formula & case & theory & remark & result \\
\hline
aluminium nitride (AlN) & pair made of Ca on the Al site and O on the N site (Ca(Al)–O(N)), charge +1, spin 1/2, about C1 symmetry, nucleus: N with 4 Al at 1.86 to 1.90 Å, 2.8 Å from the atom with the most spin & r2SCAN on HSE06 geometries & in a test radical the isotropic part was over 25% off the all-electron value & isotropic ¹⁴N hfcc 5.18 MHz; nitrogen-14 anisotropic hyperfine parameter (A∥ − a)/2 3.91 MHz \\
N2 adsorbate on D0₂₃-type ZrAl3(110), Al termination & - & rev-vdW-DF2 & this method missed its lab check & adsorption energy ΔE_ads (exothermic negative) -0.76 eV; E_f (vs. NH3(g), H2(g)) 0.93 eV \\
otherwise clean Si(001)-2×1, with its top layer of Ge & reaction AsH* → As* + H* (decomposition of an adsorbed fragment; the group's H moves to a surface Ge atom that is two bonds from its site) bridging the two atoms of one dimer (Ge and Ge), 2.36 nm² cell & transition-state theory on rev-vdW-DF2//r2SCAN+rVV10 & r2SCAN+rVV10 missed its lab check on barriers; the path was followed in a higher electronic state & decimal log of the per-second rate constant for surmounting the reaction barrier at 400 °C 6.6; decimal log of the per-second rate constant for surmounting the reaction barrier at 600 °C 8.1; decimal log of the per-second rate constant for surmounting the reaction barrier at 800 °C 9.1; decimal log of the per-second rate constant for surmounting the reaction barrier at 1000 °C 9.7 \\
aqueous F⁻-induced Si–Si bond cleavage in SiH3–SiH3, a cluster model for silicon & associative attack at 1 molar etchant, with 2 more water molecules included explicitly & PBE0-D3(BJ)/SMD//B3LYP-D4 & this method missed its lab check & ΔG of the product complex vs. separated reactants (25 °C) -26.4 kJ mol⁻¹ \\
pristine C54 TiSi2(001) & surface Ti atom (bonded to H and 8 Si, and to Si of the adsorbate; level with the adsorbate-free surface's top heavy atom; one of 2 alike) beside intact adsorbed SiH3, at a coverage of 0.64/nm² & PBEsol ΔSCF on r2SCAN+rVV10 geometries & its lab check passed, but had no case like this; the thin slab distorts; the surface is metastable, as it has a lower form & ΔBE(Ti 2p3/2) vs. the substrate peak 0.50 eV \\
hydroxylated monoclinic HfO2(-111), with 2.3 terminal OH and 2.3 bridging OH per nm² & band of the Hf-O stretch of O bonded to two Hf and Ru (the lower in wavenumber of 2 such; one mode per cell) at the reacting site after the step O-H* + RuCp2 → O-Ru(C5H5)* + CpH, 1.3 nm² cell & DFT (PBEsol) & the product may have lower forms & average length of the stretching bonds 2.045 Å \\
Si₂Ge≡Si• centre near the HfO2/SiO2/Si0.75Ge0.25(001) interface, Si0.75Ge0.25 pseudomorphically strained to Si & 0.4 Å into the Si0.75Ge0.25 from interface 1, the upper (001) face of Si0.75Ge0.25 against SiO2, total charge -1, reaction: Si-H + H in a bond of the channel → bare Si + H2 & HSE06 hybrid DFT & one path at one site in one model; the bonds that change differ from those named; this method missed its lab check & energy of the initial state relative to the neutral dangling bond alone, H2 in the gas and an electron at the conduction edge of Si0.75Ge0.25 -0.36 eV; energy of the transition state relative to the neutral dangling bond alone, H2 in the gas and an electron at the conduction edge of Si0.75Ge0.25 0.72 eV; energy of the final state relative to the neutral dangling bond alone, H2 in the gas and an electron at the conduction edge of Si0.75Ge0.25 -0.61 eV \\
PF3 adsorbed on the (110) facet of tetragonal-phase MoSi2 terminated by molybdenum and silicon & - & r2SCAN+rVV10//rev-vdW-DF2 & the same calculation in rev-vdW-DF2 missed its lab check on binding energies & harmonic ΔG_ads at 200 °C, 10 Pa -0.73 eV; harmonic ΔG_ads at 300 °C, 10 Pa -0.48 eV; harmonic ΔG_ads at 400 °C, 10 Pa -0.24 eV \\